DFT results

When CeInRh (No. 189) (-0.75% (0001) biaxial strain) is calculated with r2SCAN meta-GGA, the volume per atom is 21.7 Å^3/atom.